Computed values

| compound | symmetry | functional | energy of formation [eV per atom] | observed |
|---|---|---|---|---|
| RbBO2 (rubidium metaborate) | R-3c, no. 167 | GGA-PBE | -2.27 | formation enthalpy = -971 kJ/mol, or -2.516 eV/atom (298 K) |
| mercury thioindate thiospinel | - | optB86b-vdW | -0.51 | - |
| B19 PtMo | - | AM05 | -0.35 | - |
| HgCr2Se4 | Fd-3m | HSE | -0.74 | - |